First-principles data

Within PBEsol ΔSCF on HSE06 geometries, a Si atom (bonded to 3 N at 1.70 to 1.71 Å and 1 Sb at 2.62 Å; bonded to the added Sb; 4.7 Å into the amorphous Si3N4 from the other interface) at a Si dangling bond (backed by three N) with Sb in place of the Si (charge -2; 6.5 Å into the amorphous Si3N4 from the interface) in a stack of SiO₂/Si₃N₄ interface (remark: atoms' shifts narrowly missed their lab check; one small model of the interface; the defect has rebonded away from its first site; the frozen core made Si's shifts 12% too large in test molecules) is found to have a Si 2p core-level shift with respect to the mean binding energy in the interior of a-Si₃N₄ without the defect of -2.27 eV, an initial-state part of ΔE_B(Si 2p) w.r.t. the mean E_B of interior sites in amorphous Si₃N₄ with the defect absent of -1.85 eV and a total minus initial-state Si 2p BE shift, both measured from the mean line inside the amorphous Si₃N₄ with the defect absent of -0.42 eV.

Within r²SCAN, a Ga atom (bonded to 4 O; 2.68 Å from the defect) at interstitial H (charge +1; as a hydroxyl; nearest metals Ga at 2.4 Å, Zn at 2.5 Å, Zn at 2.6 Å, Ga at 2.7 Å and Ga at 3.0 Å) in amorphous Ga-Zn-O with Ga:Zn = 2:1 (remark: not checked against measurements; a learned potential made the glass; includes a lasting rearrangement of the glass; without the cell's charged background, about 0.2 eV higher per unit of positive charge; with the core hole its sign may differ) is found to have an initial-state Ga 1s core-level binding energy shift relative to the Ga average in the defect-free film of -0.33 eV and a Ga 1s BE shift (initial state only, same atom, defective minus pristine) of -0.11 eV.

the reactant complex of the gas-phase ligand exchange Co(EtCp)2 + AlH3 → CoH(EtCp) + AlH2(EtCp) (doublet) was studied in ωB97X-D3(BJ), where its interatomic distance R(Co-C) for the bond cleaved during the reaction equals 2.09 Å, its Mayer bond order of the Co–C bond broken in the reaction equals 2.17, its interatomic distance R(Al-H) for the bond cleaved during the reaction equals 1.59 Å, its Mayer bond order of the Al–H bond broken in the reaction equals 0.94, its cobalt–hydrogen distance for the bond that the reaction forms equals 3.50 Å and its MBO(Co–H) for the bond formed during the reaction equals 0.00.

Within G0W0@ωB97X-D3(BJ)//ωB97X-D3(BJ), gaseous Ir(OH) (name: hydroxoiridium) (remark: not checked against measurements) is found to have a binding energy of occupied level 1, counted from the highest, with levels of like energy grouped of 8.2 eV, a binding energy of occupied level 2, counted from the highest, with levels of like energy grouped of 8.8 eV, a binding energy of occupied level 3, counted from the highest, with levels of like energy grouped of 9.0 eV, a binding energy of occupied level 4, counted from the highest, with levels of like energy grouped of 9.2 eV, a binding energy of occupied level 5, counted from the highest, with levels of like energy grouped of 9.6 eV and a binding energy of occupied level 6, counted from the highest, with levels of like energy grouped of 9.9 eV.

Within LDA, monolayer In₂S₂Se in the α-In₂Se₃ structure with atomic sequence S–In–Se–In–S from bottom to top (uniform polarization reversal at fixed lattice) (remark: not checked against measurements) is found to have a switching barrier of 16.94 meV per 5-atom cell.

An O atom (bonded to 3 In and 1 Zn; 3.37 Å from the defect) at an O vacancy (charge +2; the missing O was bonded to 3 In and 1 Zn; nearest metals Zn at 2.1 Å, In at 2.3 Å, In at 2.4 Å, In at 2.6 Å and Ga at 3.8 Å) in amorphous indium gallium zinc oxide with an atomic ratio of In:Ga:Zn = 3:1:1 was studied in HSE06 on r²SCAN geometries (remark: such values missed their lab check; a learned potential made the glass), where its ¹⁷O quadrupolar coupling constant C_Q equals -2.26 MHz.

Within DD-r²SCAN, Cl at a substitutional site (Cl_C) in diamond (C) (net spin 2 μB at charge -1 and 1 μB at charge -2) (remark: such values missed their lab check) is found to have a vertical optical ionization energy, electron to the conduction band, initial charge state -2 of 0.31 eV and a vertical emission energy for recombination of a valence band hole with the defect in charge state -2 of 5.28 eV.

Within r²SCAN-D4//ωB97X-D3(BJ), the metathesis reaction Nb(CH₃)₂Cl₃ + Al(CH₃)₃ → Nb(CH₃)₃Cl₂ + Al(CH₃)₂Cl in the gas phase (remark: not checked against measurements) is found to have an enthalpy of reaction at 298 K of -20.3 kJ mol⁻¹.

Within rev-vdW-DF2//r²SCAN+rVV10, the reaction Zr* + F* + Hacnac(g) → Zr(acnac)* + HF(g) (acnac = 4-iminopent-2-en-2-olate) at the added Zr atom (originally bonded to 6 F) on β-ZrF₄(100) with one additional formula unit of ZrF₄ (1.54 nm² cell) (remark: not checked against measurements) is found to have a reaction energy of the ligand uptake step of -0.63 eV.

Within HSE06 ΔSCF on r²SCAN geometries, the W-vacancy pair (W_Hf–Vac_O) in HfZrO₄ in Pc (polar orthorhombic phase, Hf and Zr in alternate (001) planes, charge +2, on the O site with 2 Hf at 2.13 to 2.25 Å and 2 Zr at 2.13 to 2.26 Å, atom: O with 1 W at 1.85 Å, 1 Hf at 2.27 Å and 1 Zr at 2.29 Å, 1.9 Å from the defect) (remark: such values missed their lab check; the ground state's spin is unsure) is found to have an oxygen 1s core-electron binding energy minus its value at the same site in the defect-free lattice of 0.99 eV and an O 1s core-level shift with respect to the site-averaged pristine bulk value of 0.75 eV.

the reaction AlH3(N(CH3)3)* → AlH3* + N(CH3)3* on Mo(110) precovered with 10.7 O per nm² (1.12 nm² cell) was studied in harmonic transition-state theory on RPBE//rev-vdW-DF2 (remark: the layer has a lower arrangement that the search missed; the layer rearranges into a higher form than its reference, and a lower one may exist; only an estimate, as no saddle converged; may be too fast, as any rise to the separated fragments isn't counted; further bonds break past the saddle), where its log10 of the reactive sticking coefficient at 300 °C, neglecting site blocking by the layer equals 0.0.

Within ωB97X-D3(BJ), the gas-phase abstraction Ni(acac)2 + NH₂ → Ni(CH₃C(O)CHC(CH₂)O)(acac) + NH₃ (acac: acetylacetonate) (remark: a ground state's spin is unsure) is found to have a Hirshfeld charge of Ni in the first product of 0.42 e.

Within HSE06 ΔSCF on r²SCAN geometries, an O atom (of a hydroxyl; neighbours Ga at 1.84 Å (which has 4 O), In at 2.11 Å (6 O); H at 1.002 Å; 1.0 Å from the defect) at an O vacancy holding two H (charge +2; as one H on metal and a hydroxyl; the missing O was bonded to 1 In, 1 Ga and 1 Zn; nearest metals Zn at 1.9 Å, Ga at 2.1 Å, In at 2.9 Å, Ga at 3.3 Å and Ga at 3.3 Å) in amorphous indium gallium zinc oxide with an atomic ratio of In:Ga:Zn = 1:2:1 (remark: a learned potential made the glass; without the cell's charged background, about 0.2 eV higher per unit of positive charge) is found to have an O 1s XPS binding energy shift vs. the mean over O atoms in the defect-free film of 1.40 eV.

polar orthorhombic (Pca21) ZrO2 with La on 6.25% of the cation sites and compensating vacancies on 1.56% of the O sites ((001) film at +1% biaxial strain, one quasi-random Zr30La2O63 cell, lowest unconstrained path found for polarization reversal in 32 formula units) was studied in r²SCAN+rVV10, where its cell volume per cation at the saddle point equals 35.26 Å3 and its calculated energy gap (at the transition state) equals 3.90 eV.

The etch step (*O)3SiH + HF(g) + H2O(g) → (*O)2SiHF + *OH + H2O(g) (HF breaking the Si-O back bond, with H2O as the proton's relay) on α-cristobalite SiO₂(101) with 4.9 × 10¹⁴ Si-H cm⁻² (1.63 nm² cell) was studied in rev-vdW-DF2//r²SCAN+rVV10 (remark: r2SCAN+rVV10 missed its lab check on barriers), where its activation barrier relative to the adsorbed reactants equals 0.78 eV, its transition-state energy relative to the separated reactants equals 0.02 eV and its reverse activation barrier with respect to the adsorbed final state equals 0.37 eV.

Within r²SCAN, an O atom (bonded to 3 In and 1 Zn; 3.07 Å from the defect) at an O vacancy (charge +2; the missing O was bonded to 2 In and 2 Zn; nearest metals Zn at 1.8 Å, In at 2.6 Å, Zn at 2.6 Å, In at 2.7 Å and In at 3.4 Å) in amorphous indium gallium zinc oxide with an atomic ratio of In:Ga:Zn = 2:1:3 (remark: not checked against measurements; a learned potential made the glass; includes a lasting rearrangement of the glass; without the cell's charged background, about 0.2 eV higher per unit of positive charge; with the core hole its sign may differ) is found to have an initial-state O 1s core-level binding energy shift relative to the O average in the defect-free film of 0.37 eV and an O 1s BE shift (initial state only, same atom, defective minus pristine) of -0.37 eV.

An O atom (bonded to 2 In and 1 Ga; 2.89 Å from the defect) at an O vacancy holding two H (charge 0; as two H on metals; the missing O was bonded to 4 In; nearest metals In at 2.2 Å, In at 2.2 Å, In at 2.3 Å, In at 2.4 Å and Ga at 3.7 Å) in amorphous In-Ga-O with In:Ga = 2:1 was studied in LAK on r²SCAN geometries (remark: such values missed their lab check; a learned potential made the glass), where its ¹⁷O quadrupolar coupling constant C_Q equals 4.64 MHz.

An O atom (bonded to H and C; donating an H bond to O) of intact adsorbed acetylacetone (enol) on bare Pd(111) (coverage 0.95 per nm²) was studied in RPBE ΔSCF on r²SCAN+rVV10 geometries (remark: not checked against measurements), where its core-level O 1s binding-energy shift (relative to O bonded to H and C in gaseous Hacac, after adding the adsorbate-free surface's work function) equals -1.37 eV.

A random distribution of Zr on the W sublattice of cubic W in Im3̄m (3.0 per 100 lattice sites) was studied in PBEsol, where its root mean square deviation (RMSD) of atomic positions from the lattice sites equals 0.02 Å and its ε_max, largest principal strain against the volume-matched perfect crystal, in any cell, ±2 pp equals 0.1 %.

Within r²SCAN on r²SCAN+rVV10 geometries, a Si atom (bonded to 3 Cl and Si, and to Ge of the surface) of intact adsorbed Si2Cl6 on clean Ge(100)-p(2×2) surface with asymmetric dimers (coverage 0.78 per nm²) (remark: at best metastable, as a reacted form is lower) is found to have a ground-state q_Bader(Si) of 2.06 e, a Q_Bader of Si (final state, incl. core-hole charge) of 0.99 e and an adsorbate's uptake of Bader electrons in response to core ionisation (overstates the charge transfer) of 0.67.

the aqueous cleavage of the Si-O bond of Si(OSiH₃)₃-OH (a cluster model of SiO₂) by water (helped by NH₄⁺) (3 further explicit waters, etchant at 1 mol/L, associative path) was studied in ωB97M-V/SMD//B3LYP-D4 (remark: this method missed its lab check), where its gas-phase electronic term ΔE‡_gas of the Gibbs energy of activation at 25 °C equals 62.0 kJ mol⁻¹, its continuum solvation contribution to the Gibbs energy of activation at 25 °C equals -46.9 kJ mol⁻¹, its vibrational zero-point term in the activation Gibbs energy at T = 25 °C equals 9.6 kJ mol⁻¹, its ΔH‡_thermal (25 °C, excl. ZPE) equals -9.2 kJ mol⁻¹ and its −TΔS‡ at 25 °C equals 76.2 kJ mol⁻¹.

Within r²SCAN, an O atom (bonded to 1 In and 2 Ga at 1.83 to 2.16 Å) (the higher in coupling of 2 such) in amorphous In-Ga-O with In:Ga = 1:2 (defect-free, quenched sample 6) (remark: such values missed their lab check; a learned potential made the glass) is found to have a ¹⁷O quadrupolar coupling constant C_Q of 5.50 MHz and a η_Q of 0.51.

The reaction Pd* + 2 Cl* + en(g) → Pd vacancy + PdCl2(en)(g) (en = ethylenediamine) at a top Pd atom (originally bonded to 4 Cl) on (110) face of alpha-PdCl₂ (1.55 nm² cell) was studied in r²SCAN+rVV10 (remark: not checked against measurements), where its overall ΔE per removed atom equals 2.09 eV.

Within LC-ωPBE-D3(BJ)/SMD//B3LYP-D4, aqueous-phase scission of the yttrium–oxygen bond in Y(OH)F(H₂O)-OY(OH)₂(H₂O) (a molecular model for Y₂O₃) by H₃PO₄ (3 further explicit waters, etchant at 1 mol/L, a path on which the metal first binds the new group) (remark: this method missed its lab check; the change with temperature is unreliable; the vibrations don't confirm a saddle; the metal has fewer neighbors than in many solids, so may react far more easily than its film; the metal may hold too few waters; ωB97M-V's barriers on metals are below measured ones; forms with a further bridge, which can be much lower, were left out) is found to have a log10 of the reaction rate per bond in 1/s from the Eyring equation at 80 °C with 1 M etchant of 6.9 and a log10 of the reaction rate per bond in 1/s from the Eyring equation at 160 °C with 1 M etchant of 7.8.